amorphous InGaZnO4 of low density (4.75 g/cm³), Ga atom (bonded to 5 O; 2.10 Å from the defect) at an O vacancy (charge +2; the missing O was bonded to 1 In, 1 Ga and 2 Zn; nearest metals Zn at 2.0 Å, Ga at 2.1 Å, Zn at 2.1 Å, In at 2.9 Å and Zn at 3.1 Å) by LAK on r²SCAN geometries (remark: such values missed their lab check; a learned potential made the glass) → ⁷¹Ga C_Q 27.0 MHz